{"compound": "Cd3SeS2", "space_group": "Cmc2_1, #36", "system": "temperature: 600, bands: hse06, carriers: electrons, doping: 19", "method": "strained cells' levels (r2SCAN, without spin-orbit coupling)", "electrons' deformation potential [eV]": 4.2}
{"compound": "ordered Sn0.5Ge0.5O2", "space_group": "Cmmm, #65", "method": "strained cells' levels (r2SCAN, without spin-orbit coupling)", "electrons' deformation potential [eV]": 11.7}
{"compound": "Ag2ZnSiSe3S", "space_group": "Cm, #8", "method": "strained cells' levels (r2SCAN, without spin-orbit coupling)", "electrons' deformation potential [eV]": 5.5}
{"compound": "Sc4Ga4O11", "space_group": "P1, #1", "method": "strained cells' levels (r2SCAN, without spin-orbit coupling)", "electrons' deformation potential [eV]": 1.3}
{"compound": "chalcopyrite CuAlS2", "method": "strained cells' levels (r2SCAN, without spin-orbit coupling)", "electrons' deformation potential [eV]": 2.4}
{"compound": "Cd3Te2S", "space_group": "P3m1, #156", "method": "strained cells' levels (r2SCAN, without spin-orbit coupling)", "electrons' deformation potential [eV]": 3.3}
{"compound": "LaSc3Se6", "space_group": "P2_1/m, #11", "method": "strained cells' levels (r2SCAN, without spin-orbit coupling)", "electrons' deformation potential [eV]": 2.4}
{"compound": "As2TeSe2", "space_group": "C2/m, #12", "method": "strained cells' levels (r2SCAN, without spin-orbit coupling)", "electrons' deformation potential [eV]": 4.2}
{"compound": "BiSbTe3", "space_group": "P2_1/m, #11", "system": "temperature: 600, bands: hse06, carriers: electrons, doping: 19", "method": "strained cells' levels (r2SCAN, without spin-orbit coupling)", "electrons' deformation potential [eV]": 4.0}
{"compound": "Cu2CdSiTe2S2", "space_group": "Fmm2, #42", "method": "strained cells' levels (r2SCAN, without spin-orbit coupling)", "electrons' deformation potential [eV]": 3.7}
{"compound": "Mg2SnGeAs4", "space_group": "I-4, #82", "method": "strained cells' levels (r2SCAN, without spin-orbit coupling)", "electrons' deformation potential [eV]": 5.0}
{"compound": "CaAl2P2", "space_group": "P6_3/mmc, #194", "method": "strained cells' levels (r2SCAN, without spin-orbit coupling)", "electrons' deformation potential [eV]": 4.0}
{"compound": "CaBi2O4", "space_group": "C2/m, #12", "method": "strained cells' levels (r2SCAN, without spin-orbit coupling)", "electrons' deformation potential [eV]": 0.8}
{"compound": "ordered GaSe0.75S0.25", "space_group": "P6_3mc, #186", "method": "strained cells' levels (r2SCAN, without spin-orbit coupling)", "electrons' deformation potential [eV]": 3.6}
{"compound": "CuAu-ordered GaAlAs2", "space_group": "P-4m2", "method": "strained cells' levels (r2SCAN, without spin-orbit coupling)", "electrons' deformation potential [eV]": 4.5}
{"compound": "CdZn2Se3", "space_group": "Cc", "method": "strained cells' levels (r2SCAN, without spin-orbit coupling)", "electrons' deformation potential [eV]": 5.5}
{"compound": "AgZnGaSe3", "space_group": "Cm", "method": "strained cells' levels (r2SCAN, without spin-orbit coupling)", "electrons' deformation potential [eV]": 5.5}
{"compound": "Cu2GaBSe4", "space_group": "I-4, #82", "method": "strained cells' levels (r2SCAN, without spin-orbit coupling)", "electrons' deformation potential [eV]": 7.8}
{"compound": "In3AsSe3", "space_group": "Cm, #8", "method": "strained cells' levels (r2SCAN, without spin-orbit coupling)", "electrons' deformation potential [eV]": 3.5}
{"compound": "NaInSn2", "space_group": "P2_12_12_1, #19", "system": "temperature: 300, bands: hse06, carriers: electrons, doping: 19", "method": "strained cells' levels (r2SCAN, without spin-orbit coupling)", "electrons' deformation potential [eV]": 1.9}
{"compound": "CaAl2Sb2O7", "space_group": "R-3, #148", "system": "temperature: 900, bands: hse06, carriers: electrons, doping: 19", "method": "strained cells' levels (r2SCAN, without spin-orbit coupling)", "electrons' deformation potential [eV]": 2.9}
{"compound": "kesterite Ag2ZnGeS4", "method": "strained cells' levels (r2SCAN, without spin-orbit coupling)", "electrons' deformation potential [eV]": 5.8}
{"compound": "Mg3In2Se6", "space_group": "R-3m", "system": "temperature: 600, bands: hse06, carriers: electrons, doping: 19", "method": "strained cells' levels (r2SCAN, without spin-orbit coupling)", "electrons' deformation potential [eV]": 3.2}
{"compound": "KLiZnO2", "space_group": "C2/m, #12", "method": "strained cells' levels (r2SCAN, without spin-orbit coupling)", "electrons' deformation potential [eV]": 3.6}